DFT results

r2SCAN+rVV10 predicts that NiCs<sub>6</sub>Si<sub>2</sub>S<sub>8</sub> (P-1) has a field gradient Vzz (Ni) of -17.6 ×10²¹ V/m², a field gradient's asymmetry (Ni) of 0.04, a quadrupole coupling size (Ni) of 68.7 MHz, a highest NQR line (Ni) of 34.4 MHz, a field gradient Vzz (Si) of 1.79 ×10²¹ V/m² and a field gradient's asymmetry (Si) of 0.28.
r2SCAN+rVV10 predicts that Rb3PaS8 (I-42m) has a field gradient Vzz (Pa) of -27.3 ×10²¹ V/m² and a field gradient's asymmetry (Pa) of 0.00.
r²SCAN gives GaIn<sub>2</sub>Ni<sub>7</sub>As<sub>2</sub> (C2/m) a field gradient Vzz (In) of 19.9 ×10²¹ V/m², a field gradient's asymmetry (In) of 0.34, a quadrupole coupling size (In) of 372 MHz, a highest NQR line (In) of 61.4 MHz, a field gradient Vzz (Ga) of -1.10 ×10²¹ V/m² and a field gradient's asymmetry (Ga) of 0.01.
r²SCAN predicts that GaMgSc<sub>3</sub> (Cmcm) has a field gradient Vzz (Mg) of -0.51 ×10²¹ V/m², a field gradient's asymmetry (Mg) of 0.03, a quadrupole coupling size (Mg) of 2.47 MHz, a highest NQR line (Mg) of 0.742 MHz, a field gradient Vzz (Ga) of 0.47 ×10²¹ V/m² and a field gradient's asymmetry (Ga) of 0.24.